Calculated properties

crystal	case	method	remark	result
adsorbed Si atom on SiCl-precovered Rh(111), SiCl precoverage 7.0 × 10¹⁴ cm⁻²	1.01 nm² cell	rev-vdW-DF2	this method missed its lab check on clean surfaces	formation energy with SiH₄(g) and H₂(g) as reference states -1.32 eV; adsorption energy penalty vs. the clean surface (positive = weaker binding) 0.17 eV
InGaZnO₄ quenched into the amorphous state at 270 K ps⁻¹	Zn atom (bonded to 4 O; 3.57 Å from the defect) at an O vacancy holding one H (charge +1; as H on metal; the missing O was bonded to 1 In, 1 Ga and 1 Zn; nearest metals Ga at 2.0 Å, In at 2.1 Å, Zn at 2.7 Å, In at 3.1 Å and Ga at 3.4 Å)	r²SCAN	not checked against measurements; a learned potential made the glass; without the cell's charged background, about 0.2 eV higher per unit of positive charge; with the core hole its sign may differ	initial-state zinc 1s core-electron binding energy minus its mean value in the film without defects 0.03 eV; initial-state contribution to the Zn 1s binding energy shift, referenced to the same atom with no defect present 0.05 eV
dissociation AlH(Me-amd)* → AlH* + Me-amd* on the Ir(111) surface	Me-amd: N,N'-dimethylacetamidinate	rev-vdW-DF2	this method missed its lab check; a bond is so stretched that an adsorbate may be little more than its pieces	barrier height from the adsorbed reactant to the transition state 0.69 eV
surface reaction COH(ads) → OH(ads) + C(ads) on Si-terminated MnP-type RhSi(011) (indexed with b < a < c)	-	rev-vdW-DF2	this method missed its lab check	barrier height from the adsorbed reactant to the transition state 0.91 eV
an isolated pair of neutral Ge and Ta atoms	lowest electronic state found, head-on collision, by centre-of-mass energy	scalar-relativistic Hartree-Fock	not checked against measurements	minimum interatomic separation R_min in a collision at 300 eV 0.890 Å; minimum interatomic separation R_min in a collision at 1000 eV 0.663 Å; minimum interatomic separation R_min in a collision at 3000 eV 0.4875 Å
gaseous AlCl(OH2)	name: aquachloroaluminium	ωB97M-V//ωB97X-D3(BJ)	-	E(cation//cation) − E(cation//neutral) -0.78 eV
W(001)/orthorhombic Hf₀.₅Zr₀.₅O₂/W(001) stack	mean line of the regular O atoms 3 to 5.5 Å from the metal in the orthorhombic Hf0.5Zr0.5O2 in a stack	LAK ΔSCF on r2SCAN geometries	one small model of the interface; the oxide's binding energies are probably too high	XPS binding energy of O 1s with respect to the Fermi level, calibrated to a single experimental line 531.06 eV
Si (elemental silicon)	fluorine-arsenic pair (Fᵢ–As(Si)), charge +1, spin 1/2, about Cs symmetry, nucleus: Si with 3 Si at 2.34 to 2.35 Å and 1 As at 2.39 Å, 3.44 Å from the atom with the most spin	PBEsol on HSE06 geometries	this charge is never the stable one; probably depends on the cell's size	net unpaired spin inside the atomic Voronoi polyhedron 0.020 electrons